Compound; Space group; Case; Theory; Remark; Result
alpha-quartz SiO2; P3221; Cd on Si's site, net spin 1 μB at charge +1 and 0 μB at charge 0; HISS; "it has rearranged away from the named sites; the same atoms are lower as another defect"; "mass-weighted displacement ΔQ between the charge states (+1/0) 4.54 amu^½ Å; largest displacement of an atom between the charge states (+1/0) 0.37 Å"
hydrogenated amorphous carbon (a-C:H) with 36% H (modelled as C96H54); -; one Kr atom, at one cell's bottleneck, in a ring of 21 C atoms, centred 1.72 Å from the nearest atom of the undisturbed glass, closest contact Kr to H 2.11 Å, at the transition state; r2SCAN+rVV10; the glass is a bond-switching model; "Bader charge of Kr 0.02 e; largest displacement of an atom of the glass 0.57 Å; strain energy of the glass 0.90 eV"
amorphous multicomponent oxide with In, Ga and Zn cations in a mole ratio of 1:4:1; -; "O atom (bonded to 1 In, 2 Ga and 1 Zn; 2.47 Å from the defect) at an O vacancy (charge +2; the missing O was bonded to 3 Ga; nearest metals Ga at 1.8 Å, Ga at 2.1 Å, Ga at 2.3 Å, In at 2.8 Å and Ga at 3.3 Å)"; HSE06 on r2SCAN geometries; "such values missed their lab check; a learned potential made the glass; includes a lasting rearrangement of the glass"; quadrupole coupling C_Q of ¹⁷O 3.81 MHz
P substituting for Sc at the Σ11 (113)[1-10] symmetric tilt grain boundary in L12 Al3Sc; -; 0.9 solute atoms per nm²; PBEsol + Landauer transport; "the same calculation in r2SCAN missed its lab check on pure metals' clean boundaries; may not be converged"; "specific resistance added to the clean boundary's -0.22 fΩ m²; specific resistance 1.50 fΩ m²; mean electron reflection probability 46.2 %; Landauer conductance per area 0.3090 ×10¹⁵ S/m²"
gas-phase dissociative ionization e⁻ + ZnH(NMe2) → ZnH⁺ + NMe2 + 2 e⁻; -; -; B2GP-PLYP-D3(BJ)//ωB97X-D3(BJ); not checked against measurements; thermochemical threshold energy at 0 K 10.88 eV
3-monolayer-thick WSe2 film stacked AbA/BcB/CbC from bottom to top; -; sites lettered from the bottom, anions in capitals; rev-vdW-DF2 with spin-orbit coupling; not checked against measurements; "share of the conduction band minimum on layer 2 from the bottom 47 %; share of the conduction band minimum on layer 3 from the bottom 12 %"
amorphous In-Ga-Zn oxide (In:Ga:Zn = 1:1:2); -; "O atom (bonded to 1 In, 1 Ga and 2 Zn; 3.59 Å from the defect) at interstitial H (charge -1; as H on metal; nearest metals Zn at 1.7 Å, Ga at 1.7 Å, Zn at 2.9 Å, Zn at 3.0 Å and In at 3.3 Å)"; LAK on r2SCAN geometries; "such values missed their lab check; a learned potential made the glass; usually not the lowest form at this charge; includes a lasting rearrangement of the glass"; quadrupole coupling C_Q of ¹⁷O -1.42 MHz
Al–ligand bond scission in Al(CH3CH(CH2)CH3)F* yielding AlF* and CH3CH(CH2)CH3* on the Al/Ir-terminated (110) surface of IrAl; -; -; harmonic transition-state theory on RPBE//rev-vdW-DF2; -; "log10 of the forward rate constant in s⁻¹ (200 °C) 2.2; log10 of the forward rate constant in s⁻¹ (300 °C) 4.0; log10 of the forward rate constant in s⁻¹ (400 °C) 5.2; log10 of the backward rate constant in s⁻¹ (300 °C, per site at unit coverages) 4.2"
gaseous BBr2(SH); -; name: dibromo(sulfanyl)borane; ωB97M-V without VV10//ωB97X-D3(BJ); -; dipole moment 1.16 D
wet-etch step in which HF in water breaks the Sn-O bond of the SnO2 cluster model Sn(OH)3-OSn(OH)3; -; 3 further explicit waters, etchant at 1 mol/L, a path on which the metal first binds the new group; LC-ωPBE-D3(BJ)/SMD//B3LYP-D4; "this method missed its lab check; the change with temperature is unreliable; the metal has fewer neighbors than in many solids, so may react far more easily than its film; the metal may hold too few waters; ωB97M-V's barriers on metals are below measured ones; forms with a further bridge, which can be much lower, were left out"; log10 of the Eyring rate per bond in s⁻¹ (80 °C, 1 mol/L of etchant) 5.5
amorphous sp²-BN; -; one Ar atom, at one cell's bottleneck, in a ring of 8 B and 8 N atoms, centred 1.28 Å from the nearest atom of the undisturbed glass, closest contact Ar to B 2.43 Å; transition-state theory on r2SCAN+rVV10; "not checked against measurements; the glass is a bond-switching model; bonds of the glass change; uncertain by an order of magnitude or more; a real film may be far more permeable"; "log10 of the permeability in mol/(m s Pa) (that cell's, dilute gas, 25 °C) -72.2; log10 of the permeability in mol/(m s Pa) (that cell's, dilute gas, 200 °C) -50.7; log10 of the permeability in mol/(m s Pa) (that cell's, dilute gas, 400 °C) -39.8"
beta-Si3N4; -; Si-site Sb (SbSi), net spin 1 μB at charge 0 and 0 μB at charge -1, in a metastable form at charge -1; HISS; one charge is never the lowest (negative U); "mass-weighted displacement ΔQ between the charge states (0/-1) 2.48 amu^½ Å; largest displacement of an atom between the charge states (0/-1) 0.28 Å"